Calculated properties

Task: estimate the r2SCAN+rVV10 result for a BaNH(110) slab (space group Pnma).
Answer: specific surface energy 0.42 J/m^2

Task: estimate the DFT code (PBEsol) result for Al2O3: the α-Al2O3(0001) surface with 2 F, 2 O and 2 H added, structure d105bb.
Answer: energy change from the start -4.62 eV

Q: What does HSE06 give for K2NaAlP2 (space group Ibam)?
A: The theoretical smallest direct band-gap energy Eg,dir is 2.64 eV.

Task: estimate the r2SCAN result for NiRuP (space group P-62m).
Answer: V/N 11.6 Å3/atom

Q: What does r2SCAN give for a Pb₅Sn₄Te₁₀(001) slab (space group C2/m)?
A: The workfunction is 5.31 eV.

Q: What does r2SCAN give for NpCu₆Si₂ (space group P4/mmm) (remark: the magnetic order is undecided)?
A: The maximum on-site magnetic moment is 3.64 μ_B.

Task: estimate the RPBE result for an ErZrRu₂(110) slab (space group Fm-3m).
Answer: RPBE adsorption energy of N -1.20 eV

Q: What does RPBE harmonic vibrations give for Pd(111) at 0 °C?
A: The metal–CO stretching wavenumber at the top site is 446 cm^-1 and the C–O stretching mode of atop-bound CO is 2055 cm^-1.

Q: What does r2SCAN give for AcB₂P₂O₂N₅ (space group Pmn2₁)?
A: The theoretical smallest direct band-gap energy Eg,dir is 5.19 eV.

Task: estimate the r2SCAN result for Ni₃BiSb₂Te (space group P3m1).
Answer: E_form -0.21 eV/atom

Q: What does r2SCAN give for a Pt₂ZrIn(331) slab (space group Fm-3m)?
A: The workfunction is 4.31 eV.

Task: estimate the r2SCAN result for bismuth in silicon (001) strained by −1% and exposed to bromine at Δμ = −0.45 eV.
Answer: specific surface energy 0.796 J/m^2, threshold chemical potential for clearing -1.06 eV, distance to the nearest phase boundary 0.59 eV and ΔE_seg -2.38 eV

Task: estimate the r2SCAN result for Rh₃In₂Ge₅ (space group I4/mmm).
Answer: theoretical energy band gap 0.00 eV

Task: estimate the r2SCAN ΔSCF with a full core hole result for a surface with F–Si(O)(O)–O–Si–CH₃ dimers at an applied strain of +0.5%.
Answer: O 1s CLS -0.27 eV and shift in 2p binding energy of the Si atom on the right 1.16 eV

Q: What does r2SCAN+rVV10 give for PbGeO₃ (space group P2₁/c)?
A: The density is 6.84 g/cc and the cohesive energy is 4.78 eV/atom.
Experiment gives PbGeO3 (phase not stated) a density of 6.54 g/cm³ (single crystal).

Task: estimate the VASP (PBEsol) result for 10^19.9 cm⁻³ As-doped MgTe from growth at 1000 °C and anion share 0.3 (remark: in holes, at the solubility limit).
Answer: log10 doping limit (cm⁻³) 17.27

Q: What does DD-r2SCANH give for CaAlB3O7 (space group Cmme)?
A: The theoretical energy band gap is 9.08 eV.

Q: What does r2SCAN give for a RbAlGe(001) slab (space group P4/nmm)?
A: The workfunction is 1.29 eV.

Q: What does r2SCAN give for the (001) surface of SrLuPd2Ag (space group Pmmn)?
A: The workfunction is 2.41 eV.

Q: What does r2SCAN give for LuMg₂ (space group P4/nmm)?
A: The density is 5.00 g/cc, the decomposition energy ΔEd (compound minus competing phases) is 22 meV atom⁻¹, the cohesive energy is 2.61 eV/atom and the total density of states (TDOS) at EF is 0.46 per eV per atom.

Q: What does r2SCAN give for ordered Ni₂Ge₀.₅Si₀.₅ (space group P-62m)?
A: The E_form is -0.40 eV/atom.

Q: What does RPBE give for a KBaAg₅Al₅(011) slab (space group Amm2)?
A: The RPBE adsorption energy of N is -0.19 eV.

Q: What does r2SCAN give for interstitial H in Ni2Ga3 (space group P-3m1)?
A: The binding energy of a single interstitial H atom is -0.76 eV, the volume occupied by a single inserted H atom is 3.1 Å3 and the change in total cell magnetisation on addition of one hydrogen atom is 0.00 μ_B.

Q: What does LAK give for ordered Hg₀.₂₅Zn₀.₇₅S (space group I-42m)?
A: The theoretical LAK direct–fundamental gap difference is 0.00 eV.